Computed values

r2SCAN on HSE06 geometries run on α-Al2O3, substitutional chlorine on the oxygen site paired with substitutional calcium on the aluminum site (Cl_O–Ca_Al), charge +2, spin 1, about C1 symmetry, nucleus: Al with 6 O at 1.78 to 2.24 Å, 2.24 Å from the atom with the most spin finished: quadrupole coupling eQVzz/h of ²⁷Al = -7.59 MHz, net spin on the atom (in its Voronoi cell) = -0.005 electrons
r2SCAN on HSE06 geometries run on 2H-AlN, substitutional zirconium on the aluminum site paired with substitutional zinc on the aluminum site (Zr_Al–Zn_Al), charge +1, spin 1/2, about Cs symmetry, nucleus: Al with 4 N at 1.87 to 1.90 Å, 1.9 Å from the atom with the most spin, mean of 2 alike finished: quadrupole coupling eQVzz/h of ²⁷Al = 4.46 MHz, net spin on the atom (in its Voronoi cell) = -0.003 electrons